Computed values

clean (-111) surface of HfO2 in the monoclinic phase, band of the umbrella of CH3 bonded to Si (3 modes per cell) at the reacting site after the step SiMe3(NMe2) → SiMe3* + NMe2*, supercell cross-section 1.3 nm² by DFT (PBEsol) (remark: not checked against measurements; the product may have lower forms; rough, from few k-points) → infrared intensity (per cell, summed over both in-plane directions) 110 km/mol
bixbyite In2O3, Mg_In-V_In associate, charge -1, spin 1/2, on the In site with 6 O at a mean 2.18 Å and the In site with 6 O at a mean 2.19 Å, about C1 symmetry, nucleus: In with 6 O at 2.11 to 2.47 Å, 2.47 Å from the atom with the most spin by PBEsol on HSE06 geometries → quadrupole coupling eQVzz/h of ¹¹⁵In 270 MHz, net spin on the atom (in its Voronoi cell) -0.002 electrons
reaction AlBr3(g) → AlBr2(g) + Br(g) by ωB97M-V//ωB97X-D3(BJ) (remark: not checked against measurements) → bond dissociation energy at 0 K 4.17 eV
bare (100)-oriented germanium surface with asymmetric dimers in a primitive (2×2) pattern, surface Ge atom (bonded to 3 Ge, and to Cl of the adsorbate; 0.6 Å below the adsorbate-free surface's top heavy atom) beside intact adsorbed HfCl4, surface coverage 0.78 nm⁻² by r2SCAN+rVV10 → shortest bond length Ge-Ge 2.48 Å, longest bond length Ge-Ge 2.58 Å, bond length Ge-Cl (to the adsorbate) 2.52 Å
one Pd atom on free-standing monolayer 1H-MoS2 with Nb in place of one Mo by RPBE on r2SCAN+rVV10 geometries (remark: the same calculation in r2SCAN+rVV10 missed its lab check) → binding energy (at its deepest site, against the free atom, positive if bound) 1.92 eV, energy relative to the free atom (at the transition state for passing through) 3.56 eV, energy relative to an adatom on the pristine sheet (at its deepest site) -0.40 eV, energy relative to an adatom on the pristine sheet (at the transition state for passing through) 5.08 eV
formation of the NH2⁻ fragment ion from gas-phase HfCl2(NH2)2⁻ by neutral loss of HfCl2(NH2) by ωB97M-V//ωB97X-D3(BJ) (remark: not checked against measurements) → dissociation energy at 0 K 4.16 eV
wet-etch step in which aqueous OH⁻ cleaves Ge(OH)3-H at the Ge-H bond, 3 extra explicit H2O, [etchant] = 1 M, associative pathway by PBE0-D3(BJ)/SMD//B3LYP-D4 (remark: this method missed its lab check) → Gibbs energy of the reactant complex relative to the separated reactants (25 °C) 3.5 kJ/mol, Gibbs energy of the first transition state relative to the separated reactants (Ge-O forms and H transfer, 25 °C) 30.0 kJ/mol, Gibbs energy of the first intermediate relative to the separated reactants (adduct, 25 °C) 11.5 kJ/mol, Gibbs energy of the second transition state relative to the separated reactants (Ge-H breaks, 25 °C) 86.8 kJ/mol, Gibbs energy of the second intermediate relative to the separated reactants (with the bond broken and a new group on the center, 25 °C) 74.1 kJ/mol, Gibbs energy of the third transition state relative to the separated reactants (H transfer, 25 °C) 77.2 kJ/mol
gas-phase reaction Ag(NEtMe) → AgH + MeN=CHMe by transition-state theory on PBE0-D3(BJ) (remark: not checked against measurements) → log10 of the high-pressure rate constant in s⁻¹ (200 °C) -3.1, log10 of the high-pressure rate constant in s⁻¹ (300 °C) -0.2, log10 of the high-pressure rate constant in s⁻¹ (400 °C) 1.9